When MnNi (space group P4/mmm) is calculated with DFT (LDA), the spin moment at the Mn site is 2.45 μ_B and the spin moment at the Ni site is 0.00 μ_B. In the lab, MnNi (CuAu type, P4/mmm) shows an ordered moment of 3.8 μB (for Mn, 0 K).
We ran revTPSS on AsK3Se11Ta2 (space group Cc) and found that its E_f is -0.8 eV atom⁻¹.